First-principles data

crystal & space group & case & functional & remark & result \\
\hline
gallium zinc oxide (amorphous, 1 Ga per 2 Zn) & - & Ga atom (neighbours O at 1.83, 1.89 and 1.93 Å; nearest metal Zn at 2.74 Å; 2.14 Å from the defect) with the most spin in its sphere at an O vacancy holding one H (charge 0; as H on metal; the missing O was bonded to 2 Ga and 1 Zn; nearest metals Zn at 1.7 Å, Ga at 2.1 Å, Ga at 2.1 Å, Ga at 3.4 Å and Zn at 3.4 Å) & HSE06 on r2SCAN geometries & not checked against measurements; a learned potential made the glass; it may ionize in a larger cell; this method's Ga and In couplings were 30 to 70% too small in two measured radicals; the isotropic part lacks core polarization; this form is never the stable one in HSE06 & isotropic ⁶⁹Ga hyperfine coupling 3328 MHz; principal ⁶⁹Ga hyperfine value (smallest in size) 3252 MHz; principal ⁶⁹Ga hyperfine value (middle in size) 3255 MHz; principal ⁶⁹Ga hyperfine value (largest in size) 3477 MHz \\
AlBr2* dissociation to AlBr* + Br* on the (110) face of Al-terminated D0₂₃ (ZrAl3-type) ZrAl3 & - & - & harmonic transition-state theory on r2SCAN+rVV10//rev-vdW-DF2 & the same calculation in rev-vdW-DF2 missed its lab check on barriers & log10 of the forward rate constant in s⁻¹ (200 °C) 9.8; log10 of the forward rate constant in s⁻¹ (300 °C) 10.3; log10 of the forward rate constant in s⁻¹ (400 °C) 10.6; log10 of the backward rate constant in s⁻¹ (300 °C, per site at unit coverages) 10.3 \\
P replacing In near the interface between pseudomorphic In0.5Ga0.5As and the InP(001) substrate & - & 1.0 Å deep in InP from interface 1, site coordinated by 2 As and 2 P & HSE06 hybrid DFT & one site in one model; one charge is only metastable; this method missed its lab check & transition level above valence band of InP (0/-1) 1.66 eV; transition level below conduction band of InP (0/-1) -0.34 eV \\
beta-Ga2O3 & C2/m & C on O's site next to S on O's site, charge +1, spin 1/2, on the O site with 3 Ga at a mean 1.91 Å and the O site with 3 Ga at a mean 1.91 Å, about C1 symmetry, nucleus: C with 1 S at 1.75 Å and 2 Ga at 1.94 to 2.02 Å, part of the defect and with the most spin & DD-PBE0 on HSE06 geometries & this charge is never the stable one & isotropic ¹³C hyperfine coupling a 81.8 MHz; axial ¹³C hyperfine coupling b (A∥ = a + 2b) 60.6 MHz; net spin on the atom (in its Voronoi cell) 0.659 electrons \\
Zn on Ni's site in amorphous Ni50Zr50 & - & mean over sites & r2SCAN meta-GGA & a learned potential made the glass & Bader charge of Zn -1.14 e; Bader volume of Zn 19.5 Å³; magnetic moment of Zn 0 μB; distance from Zn to its nearest atom 2.54 Å \\
tetragonal (P42/nmc) HfO2 with Lu on 6.25% of the cation sites and compensating vacancies on 1.56% of the O sites & - & clamped to the polar phase's (111) plane at +2% biaxial strain, in its own lowest orientation, one quasi-random Hf30Lu2O63 cell & DFT (PBEsol) & not checked against measurements; the tetragonal cell is distorted, and is tetragonal only on average & shortest edge of the pseudocubic cell 5.084 Å; middle edge of the pseudocubic cell 5.098 Å; longest edge of the pseudocubic cell 5.191 Å \\
gas-phase dissociation CoCp(py)⁺ → Co(py)⁺ + Cp & - & py: pyridine & ωB97M-V//ωB97X-D3(BJ) & not checked against measurements & dissociation energy at 0 K 3.53 eV \\
polar orthorhombic (space group No. 29) ZrO2 with Sr on 3.12% of cation sites, compensating V_O on 1.56% and uncompensated V_O on 3.12% of O sites & - & zero pressure, one Zr31SrO61 SQS & DFT (PBEsol) & not checked against measurements & Hill bulk modulus 193 GPa; Hill shear modulus 91 GPa \\
amorphous indium gallium zinc oxide with an atomic ratio of In:Ga:Zn = 5:1:6 & - & Zn atom (bonded to 5 O; to 4 O without the defect; 3.80 Å from the defect) at an O vacancy with one H 2.5 Å away (charge -1; as H on metal; the missing O was bonded to 2 In and 2 Zn; the metals nearest to the vacant site are In at 1.6 Å, In at 1.9 Å, In at 2.5 Å, Zn at 2.5 Å and Zn at 2.8 Å) & HSE06 on r2SCAN geometries & such values missed their lab check; a learned potential made the glass; it may ionize in a larger cell; metals trap two of the electrons, and in HSE06 such forms are almost never as stable as charge +1; includes a lasting rearrangement of the glass & quadrupole coupling C_Q of ⁶⁷Zn -23.0 MHz \\
Al–N bond cleavage in Al(OH)2(H2O)-NH2 (a cluster model of AlN) by HCl in aqueous solution & - & 3 more waters included explicitly, 1 mol dm⁻³ etchant with its components already associated, metal first takes up the new ligand & DLPNO-CCSD(T)/CBS//B3LYP-D4 plus ωB97M-V/SMD solvation & this method missed its lab check; the metal has fewer neighbors than in many solids, so may react far more easily than its film; the metal may hold too few waters; ωB97M-V's barriers on metals are below measured ones & Gibbs energy barrier at 25 °C (largest rise from the reactants or any minimum reached first) 44.0 kJ/mol; log10 of the Eyring rate per bond in s⁻¹ (25 °C, 1 mol/L of preassociated etchant) 5.1 \\
indium zinc oxide (amorphous, 2 In per 1 Zn) & - & O atom (bonded to 4 In; 3.96 Å from the defect) at interstitial H (charge +1; as a hydroxyl; nearest metals Zn at 2.4 Å, Zn at 2.5 Å, In at 2.6 Å, Zn at 2.6 Å and Zn at 3.0 Å) & LAK on r2SCAN geometries & such values missed their lab check; a learned potential made the glass & quadrupole coupling C_Q of ¹⁷O -2.65 MHz \\
reaction Rh(MeCp)(chd)(g) + 33/4 CH3OH(g) → Rh(s) + 33/4 CO(g) + 12 CH4(g) & - & chd: 1,3-cyclohexadiene & CCSD(T) with measured sublimation enthalpies & - & reaction enthalpy at 298 K -3.74 eV \\
clean (0001) surface of cobalt & - & Ga atom (in C2H6Ga; bonded to 2 C, and to 3 Co of the surface) of the adsorbed product of the step GaMe3 → GaMe2* + Me*, adsorbed at an areal density of 1.19/nm² & PBEsol ΔSCF on r2SCAN+rVV10 geometries & its lab check passed, but had no case like this; its calibration, in a metal, may not carry over; the product may have lower forms & core-level Ga 2p3/2 binding energy (from the Fermi level, calibrated to one measured line) 1116.09 eV \\
CoH(PF3)4* → Co(PF3)4* + H* on Co/Si-terminated CoSi(100) with 2.6 preadsorbed PF3 per nm² & - & lateral cell area: 1.56 nm² & r2SCAN+rVV10//rev-vdW-DF2 & the same calculation in rev-vdW-DF2 missed its lab check on clean surfaces' barriers; the slab's lower magnetic state isn't used & energy of the transition state relative to the gas-phase reactant -0.34 eV \\
monoclinic ZrO2 & P21/c & Nb on Zr's site next to Sc on Zr's site, charge -1, spin 1/2, about C1 symmetry, nucleus: Sc with 7 O at 2.07 to 2.32 Å, part of the defect, 3.87 Å from the atom with the most spin & r2SCAN on HSE06 geometries & - & net spin on the atom (in its Voronoi cell) 0.006 electrons \\
m-Hf0.5Zr0.5O2 (space group P21/c) with substitutional La at 6.25% of cation sites and H at 3.12% of anion sites & - & zero pressure, one Hf15Zr15La2O62H2 SQS & DFT-LDA & - & mean static permittivity (at fixed strain) 19.0; lowest principal static permittivity (at fixed strain) 15.8; middle principal static permittivity (at fixed strain) 19.8; highest principal static permittivity (at fixed strain) 21.5 \\
the reaction SiF3N(CH3)2* → N(CH3)2* + SiF3* on Si-terminated HfSi(210) (axes b < c < a) & - & - & harmonic transition-state theory on rev-vdW-DF2 & this method missed its lab check on barriers; DFT didn't follow the whole path & log10 of the forward rate constant in s⁻¹ (200 °C) 8.1; log10 of the forward rate constant in s⁻¹ (300 °C) 8.9; log10 of the forward rate constant in s⁻¹ (400 °C) 9.4; log10 of the backward rate constant in s⁻¹ (300 °C, per site at unit coverages) 4.6; log10 of the reaction probability per collision from the gas (300 °C) -1.4 \\
Mg on Ga's site near the interface of Al2O3 on GaN(0001) & - & 0.6 Å into the GaN from interface 1, the Ga face, (0001), of GaN against Al2O3 & r2SCAN meta-GGA & one site in one model; shallow levels aren't counted & stable charge across the gap of GaN -1 e \\
HfZrO4 & P21 & Se on O's site, an ordered alloy, on the 2a site with 2 Zr + 1 Hf + 1 O neighbours at a mean 2.21 Å & DD-RSH-CAM & - & transition level above valence band (+4/+2) 1.98 eV; transition level below conduction band (+4/+2) 4.75 eV; transition level above valence band (+2/0) 2.77 eV; transition level below conduction band (+2/0) 3.95 eV \\
otherwise clean GaN(10-10), with one Mg atom in the nearest like top site that isn't bonded to the site & - & reaction NH3(g) + CH3* → NH2* + CH4(g) (exchange with a surface group; the molecule's H atom bonds to the surface group's C atom, and the rest of the molecule stays on the surface) at a surface Ga atom, a neighbouring N bears H, 1.32 nm² cell & rev-vdW-DF2//r2SCAN+rVV10 & not checked against measurements & activation barrier (from the adsorbed state) 1.52 eV; transition-state energy (relative to the separated reactants) 0.05 eV; reverse barrier (from the adsorbed products) 0.93 eV \\
an extra Ge atom in amorphous Ta39Al14N47 & - & relaxed from the largest voids, mean over sites & PBEsol on r2SCAN geometries & the same calculation in r2SCAN missed its lab check; a learned potential made the glass; other atoms move most in some hops; some hops don't start from their lowest state; single hops understate the barrier to diffusion & barrier of the easiest single hop 1.02 eV; solution energy at the easiest hop's saddle (against bulk Ge) 2.90 eV \\
TiN(001)/m-ZrO2(010)/TiN(001) stack with 5.5 extra O atoms per nm² & - & Ti atom (bonded to 1 O at 1.96 Å, 5 N at 2.02 to 2.35 Å and 1 F at 2.08 Å; bonded to the added F; in the electrode's outer plane) at F on O's site (2.0 Å into the monoclinic ZrO2(010) from the electrode's outer plane) in a stack & PBEsol ΔSCF on r2SCAN geometries & atoms' shifts narrowly missed their lab check; one small model of the interface & core-level Ti 2p binding-energy shift (relative to the same atom without the defect) -0.17 eV; initial-state part of the Ti 2p shift (relative to the same atom without the defect) 0.02 eV; final-state (screening) part of the Ti 2p shift (relative to the same atom without the defect) -0.19 eV \\
gaseous Hf(NEtMe)3 & - & name: tris(ethylmethylamido)hafnium & G0W0@ωB97X-D3(BJ)//ωB97X-D3(BJ) & not checked against measurements & binding energy of occupied level 13 (counted from the highest, with levels of like energy grouped) 19.1 eV; binding energy of occupied level 14 (counted from the highest, with levels of like energy grouped) 21.2 eV; binding energy of occupied level 15 (counted from the highest, with levels of like energy grouped) 23.8 eV; binding energy of occupied level 16 (counted from the highest, with levels of like energy grouped) 26.9 eV; binding energy of occupied level 17 (counted from the highest, with levels of like energy grouped) 39.0 eV \\
bare Si0.5Ge0.5(100), with buckled dimers (p(2×2)) & - & Si atom (in Cl5Si2; bonded to 3 Cl and Si) of reacted Si2Cl6 (split into Cl5Si2 (on Ge) and Cl (on Si)), coverage 0.82 per nm² & HSE06 ΔSCF on r2SCAN+rVV10 geometries & its lab check passed, but had no case like this; one random arrangement of the alloy; other products may be lower & core-level Si 2p3/2 binding energy (from the vacuum level of the adsorbate-free surface, calibrated to one measured line) 107.90 eV; core-level Si 2p3/2 binding-energy shift (relative to the substrate's own line) 3.68 eV \\